Simulation summary

Task: estimate the PBE result for Ba2LuTaO6 (Fm-3m).
Answer: calculated min. direct gap 3.50 eV